Computed values

## CsFe(SO4)2 (space group P-3m1)
r2SCAN with spin–orbit coupling results
m_orb(Fe) for M ∥ a: 0.014 Bohr magnetons
orbital moment of Fe with magnetisation in the [0.27 0.54 1] direction: 0.015 Bohr magnetons

## CuMnIn2Se4 (space group I-42m)
r2SCAN with spin–orbit coupling results
Mn orbital moment for magnetization along the c axis: 0.025 Bohr magnetons
m_orb(Mn) for M ∥ a: 0.016 Bohr magnetons